Simulation summary

Within HSE06 on r2SCAN geometries, a Zn atom (bonded to 4 O and 1 H; to 4 O without the defect; 1.81 Å from the defect) at two interstitial H from a split H2 (charge 0; as one H on metal and a hydroxyl; the metals nearest to either H are Zn at 1.7 Å, Zn at 1.8 Å, Zn at 2.2 Å, In at 2.6 Å and In at 2.8 Å) in a-In–Ga–Zn–O with cation ratio In:Ga:Zn = 2:1:3 (remark: such values missed their lab check; a learned potential made the glass) is found to have a C_Q(⁶⁷Zn) of 4.6 MHz. Within HSE06 on r2SCAN geometries, a Zn atom (bonded to 4 O at 1.90 to 2.07 Å) (the lower in coupling of 2 such) in amorphous In-Ga-Zn oxide (In:Ga:Zn = 5:1:6) (defect-free, quenched sample 5) (remark: such values missed their lab check; a learned potential made the glass) is found to have a C_Q(⁶⁷Zn) of -18.7 MHz. Within HSE06 on r2SCAN geometries, a Zn atom (neighbours O at 1.93, 1.94 and 2.06 Å; H at 1.74 Å; nearest metal Zn at 2.85 Å; 1.74 Å from the defect) at interstitial H (charge -1; as H on metal; nearest metals Zn at 1.7 Å, In at 1.9 Å, Zn at 2.8 Å, Zn at 3.0 Å and Zn at 3.4 Å) in amorphous In-Zn oxide (In:Zn = 2:1) (remark: such values missed their lab check; a learned potential made the glass; usually not the lowest form at this charge; includes a lasting rearrangement of the glass) is found to have a C_Q(⁶⁷Zn) of -25.8 MHz and an EFG tensor asymmetry of 0.48. A Zn atom (bonded to 4 O; 2.97 Å from the defect) at an O vacancy holding two H (charge 0; as two H on metals; the missing O was bonded to 2 In and 2 Zn; nearest metals In at 2.0 Å, Zn at 2.1 Å, Zn at 2.2 Å, In at 2.9 Å and Ga at 3.1 Å) in a-In–Ga–Zn–O with cation ratio In:Ga:Zn = 1:1:4 was studied in DFT (r2SCAN) (remark: such values missed their lab check; a learned potential made the glass), where its C_Q(⁶⁷Zn) equals 19.1 MHz and its EFG tensor asymmetry equals 0.65. Within DFT (r2SCAN), a Zn atom (bonded to 4 O; 2.93 Å from the defect) at interstitial H (charge +1; as a hydroxyl; nearest metals Ga at 2.4 Å, Zn at 2.4 Å, Ga at 2.7 Å, Ga at 2.7 Å and Zn at 2.9 Å) in amorphous Ga-Zn oxide (Ga:Zn = 1:1) (remark: such values missed their lab check; a learned potential made the glass; includes a lasting rearrangement of the glass) is found to have a C_Q(⁶⁷Zn) of 21.0 MHz and an EFG tensor asymmetry of 0.50. Within DFT (r2SCAN), a Zn atom (bonded to 4 O; 3.72 Å from the defect) at an O vacancy holding one H (charge +1; as H on metal; the missing O was bonded to 4 In; nearest metals In at 2.0 Å, In at 2.3 Å, In at 2.5 Å, In at 2.9 Å and Zn at 3.4 Å) in a-In-Zn-O (cation ratio In:Zn = 5:1) (remark: such values missed their lab check; a learned potential made the glass) is found to have a C_Q(⁶⁷Zn) of -22.3 MHz and an EFG tensor asymmetry of 0.59. A Zn atom (bonded to 4 O at 1.92 to 2.00 Å) in a-In-Zn-O (cation ratio In:Zn = 1:3) (defect-free, quenched sample 5) was studied in DFT (r2SCAN) (remark: such values missed their lab check; a learned potential made the glass), where its C_Q(⁶⁷Zn) equals -14.9 MHz and its EFG tensor asymmetry equals 0.79. A Zn atom (bonded to 4 O at 1.88 to 2.08 Å) in a-In–Ga–Zn–O with cation ratio In:Ga:Zn = 3:2:1 (defect-free, quenched sample 7) was studied in HSE06 on r2SCAN geometries (remark: such values missed their lab check; a learned potential made the glass), where its C_Q(⁶⁷Zn) equals -25.4 MHz. Within DFT (r2SCAN), a Zn atom (bonded to 4 O; 3.75 Å from the defect) at interstitial H (charge -1; as H on metal; nearest metals Zn at 1.7 Å, Zn at 1.8 Å, Zn at 2.8 Å, Zn at 3.1 Å and In at 3.5 Å) in a-In-Zn-O (cation ratio In:Zn = 1:1) (remark: such values missed their lab check; a learned potential made the glass; usually not the lowest form at this charge) is found to have a C_Q(⁶⁷Zn) of 15.4 MHz and an EFG tensor asymmetry of 0.14. Within DFT (r2SCAN), a Zn atom (bonded to 4 O at 1.95 to 2.01 Å) in a-In-Zn-O (cation ratio In:Zn = 1:2) (defect-free, quenched sample 5) (remark: such values missed their lab check; a learned potential made the glass) is found to have a C_Q(⁶⁷Zn) of 7.1 MHz and an EFG tensor asymmetry of 0.47. Within LAK on r2SCAN geometries, a Zn atom (bonded to 4 O; to 5 O without the defect; 2.26 Å from the defect) at an O vacancy with one H 6.0 Å away (charge -1; as H on metal; the missing O was bonded to 1 In and 2 Ga; the metals nearest to the vacant site are In at 2.0 Å, Zn at 2.3 Å, Ga at 2.5 Å, Ga at 3.0 Å and In at 3.1 Å) in a-In–Ga–Zn–O with cation ratio In:Ga:Zn = 2:3:1 (remark: such values missed their lab check; a learned potential made the glass; it may ionize in a larger cell; metals trap two of the electrons, and in HSE06 such forms are almost never as stable as charge +1) is found to have a C_Q(⁶⁷Zn) of 17.4 MHz. A Zn atom (neighbours O at 1.99, 2.00 and 2.13 Å; H at 1.65 Å; nearest metal Zn at 2.64 Å; 1.65 Å from the defect) at an O vacancy holding one H (charge -1; as H on metal; the missing O was bonded to 2 Ga and 2 Zn; nearest metals Ga at 1.6 Å, Zn at 1.7 Å, Zn at 2.0 Å, Ga at 2.5 Å and Zn at 3.4 Å) in melt-quenched amorphous InGaZnO4 (quench rate 3 K/ps) was studied in DFT (r2SCAN) (remark: such values missed their lab check; a learned potential made the glass; it may ionize in a larger cell; metals trap two of the electrons, and in HSE06 such forms are almost never as stable as charge +1), where its C_Q(⁶⁷Zn) equals 14.6 MHz and its EFG tensor asymmetry equals 0.56. A Zn atom (bonded to 4 O at 1.95 to 2.03 Å) in a-Ga-Zn-O (cation ratio Ga:Zn = 1:5) (defect-free, quenched sample 5) was studied in HSE06 on r2SCAN geometries (remark: such values missed their lab check; a learned potential made the glass), where its C_Q(⁶⁷Zn) equals 32.1 MHz. A Zn atom (bonded to 4 O at 1.92 to 1.96 Å) in a-Ga-Zn-O (cation ratio Ga:Zn = 2:1) (defect-free, quenched sample 5) was studied in DFT (r2SCAN) (remark: such values missed their lab check; a learned potential made the glass), where its C_Q(⁶⁷Zn) equals -6.5 MHz and its EFG tensor asymmetry equals 0.48. Within DFT (r2SCAN), a Zn atom (bonded to 4 O; 3.55 Å from the defect) at an O vacancy holding one H (charge -1; as H on metal; the missing O was bonded to 1 In, 1 Ga and 2 Zn; nearest metals Ga at 1.7 Å, Zn at 1.9 Å, Zn at 1.9 Å, In at 2.6 Å and Ga at 3.2 Å) in amorphous In-Ga-Zn oxide (In:Ga:Zn = 4:2:3) (remark: such values missed their lab check; a learned potential made the glass; metals trap two of the electrons, and in HSE06 such forms are almost never as stable as charge +1) is found to have a C_Q(⁶⁷Zn) of -26.2 MHz and an EFG tensor asymmetry of 0.72. A Zn atom (bonded to 5 O at 1.96 to 2.26 Å) in a-In–Ga–Zn–O with cation ratio In:Ga:Zn = 1:4:1 (defect-free, quenched sample 8) was studied in DFT (r2SCAN) (remark: such values missed their lab check; a learned potential made the glass), where its C_Q(⁶⁷Zn) equals -28.6 MHz and its EFG tensor asymmetry equals 0.21. Within LAK on r2SCAN geometries, a Zn atom (bonded to 4 O; to 5 O without the defect; 2.59 Å from the defect) at an O vacancy with one H 2.4 Å away (charge -1; as H on metal; the missing O was bonded to 2 In, 1 Ga and 1 Zn; the metals nearest to the vacant site are In at 1.5 Å, In at 1.8 Å, Zn at 2.6 Å, Ga at 2.9 Å and Zn at 3.7 Å) in amorphous In-Ga-Zn oxide (In:Ga:Zn = 5:1:3) (remark: such values missed their lab check; a learned potential made the glass; it may ionize in a larger cell; metals trap two of the electrons, and in HSE06 such forms are almost never as stable as charge +1) is found to have a C_Q(⁶⁷Zn) of -25.0 MHz. Within DFT (r2SCAN), a Zn atom (bonded to 4 O at 1.96 to 2.07 Å) (the higher in coupling of 2 such) in amorphous In-Ga-Zn oxide (In:Ga:Zn = 1:3:6) (defect-free, quenched sample 8) (remark: such values missed their lab check; a learned potential made the glass) is found to have a C_Q(⁶⁷Zn) of 16.1 MHz and an EFG tensor asymmetry of 0.77. Within HSE06 on r2SCAN geometries, a Zn atom (bonded to 4 O; 3.14 Å from the defect) at an O vacancy holding one H (charge +1; as H on metal; the missing O was bonded to 1 Ga and 3 Zn; nearest metals Zn at 1.8 Å, Zn at 1.9 Å, Zn at 2.8 Å, Ga at 3.0 Å and Zn at 3.2 Å) in a-Ga-Zn-O (cation ratio Ga:Zn = 1:2) (remark: such values missed their lab check; a learned potential made the glass; includes a lasting rearrangement of the glass) is found to have a C_Q(⁶⁷Zn) of -38.4 MHz. Within HSE06 on r2SCAN geometries, a Zn atom (bonded to 4 O at 1.97 to 2.00 Å) in a-In-Zn-O (cation ratio In:Zn = 1:5) (defect-free, quenched sample 6) (remark: such values missed their lab check; a learned potential made the glass) is found to have a C_Q(⁶⁷Zn) of 8.5 MHz. Within HSE06 on r2SCAN geometries, a Zn atom (bonded to 5 O; 3.84 Å from the defect) at an O vacancy holding one H (charge +1; as H on metal; the missing O was bonded to 2 Ga and 2 Zn; nearest metals Zn at 1.7 Å, Ga at 1.9 Å, Ga at 2.3 Å, Zn at 2.4 Å and Ga at 3.4 Å) in a-In–Ga–Zn–O with cation ratio In:Ga:Zn = 1:3:2 (remark: such values missed their lab check; a learned potential made the glass) is found to have a C_Q(⁶⁷Zn) of -9.4 MHz. A Zn atom (bonded to 5 O; 3.64 Å from the defect) at an O vacancy with one H 3.9 Å away (charge -1; as H on metal; the missing O was bonded to 1 In and 2 Ga; the metals nearest to the vacant site are In at 1.4 Å, Ga at 1.7 Å, Zn at 2.2 Å, Ga at 2.8 Å and Zn at 3.6 Å) in a-In–Ga–Zn–O with cation ratio In:Ga:Zn = 1:2:1 was studied in DFT (r2SCAN) (remark: such values missed their lab check; a learned potential made the glass; metals trap two of the electrons, and in HSE06 such forms are almost never as stable as charge +1), where its C_Q(⁶⁷Zn) equals -23.3 MHz and its EFG tensor asymmetry equals 0.82. A Zn atom (bonded to 4 O at 1.95 to 2.03 Å) in amorphous In-Ga-Zn oxide (In:Ga:Zn = 1:1:2) (defect-free, quenched sample 8) was studied in HSE06 on r2SCAN geometries (remark: such values missed their lab check; a learned potential made the glass), where its C_Q(⁶⁷Zn) equals -12.9 MHz. Within DFT (r2SCAN), a Zn atom (bonded to 5 O at 2.01 to 2.40 Å) in a-In–Ga–Zn–O with cation ratio In:Ga:Zn = 2:1:2 (defect-free, quenched sample 5) (remark: such values missed their lab check; a learned potential made the glass) is found to have a C_Q(⁶⁷Zn) of 16.9 MHz and an EFG tensor asymmetry of 0.83. A Zn atom (bonded to 5 O; 3.51 Å from the defect) at interstitial H (charge +1; as a hydroxyl; nearest metals In at 2.5 Å, Ga at 2.5 Å, In at 2.6 Å, In at 2.7 Å and Zn at 2.8 Å) in a-In–Ga–Zn–O with cation ratio In:Ga:Zn = 3:1:2 was studied in LAK on r2SCAN geometries (remark: such values missed their lab check; a learned potential made the glass), where its C_Q(⁶⁷Zn) equals -16.4 MHz. Within HSE06 on r2SCAN geometries, a Zn atom (bonded to 4 O; to 5 O without the defect; 3.32 Å from the defect) at an O vacancy holding one H (charge +1; as H on metal; the missing O was bonded to 3 In and 1 Zn; nearest metals In at 2.2 Å, In at 2.3 Å, Zn at 2.7 Å, In at 2.7 Å and Zn at 3.6 Å) in a-In–Ga–Zn–O with cation ratio In:Ga:Zn = 10:1:1 (remark: such values missed their lab check; a learned potential made the glass; the sign means little, as η is near 1) is found to have a C_Q(⁶⁷Zn) of 21.3 MHz.